Computed values

yttrium carbodiimide (space group C2/m) / r2SCAN meta-GGA / electronic contribution to the dielectric constant from r2SCAN 4.21
ordered ZnTe₀.₈Se₀.₂ (space group I4̄) / r2SCAN meta-GGA / electronic contribution to the dielectric constant from r2SCAN 7.58
cubic perovskite lead titanate / r2SCAN meta-GGA / electronic contribution to the dielectric constant from r2SCAN 7.58 [measured: PbTiO3 (P4mm): electronic permittivity = 6.25]
spinel lithium tetrachlorozincate / r2SCAN meta-GGA / electronic contribution to the dielectric constant from r2SCAN 2.97
Ba2AuScO4 (space group P4/mmm) / r2SCAN meta-GGA / electronic contribution to the dielectric constant from r2SCAN 4.51
Zn₂CdMgS₄ (space group I4̄2m) / r2SCAN meta-GGA / electronic contribution to the dielectric constant from r2SCAN 4.98
MgSc2Te4 (space group Fd-3m) / r2SCAN meta-GGA / electronic contribution to the dielectric constant from r2SCAN 8.35
CsErW2O8 (space group C2/c) / r2SCAN meta-GGA / electronic contribution to the dielectric constant from r2SCAN 4.25
orthorhombic perovskite samarium scandate / r2SCAN meta-GGA / electronic contribution to the dielectric constant from r2SCAN 4.47
W₂SmTlO₈ (space group C2/c) / r2SCAN meta-GGA / electronic contribution to the dielectric constant from r2SCAN 4.66
SnLi₂TeO₆ (space group Pnn2) / r2SCAN meta-GGA / electronic contribution to the dielectric constant from r2SCAN 3.47
Sr3OTe2 (space group C2/c) / r2SCAN meta-GGA / electronic contribution to the dielectric constant from r2SCAN 4.80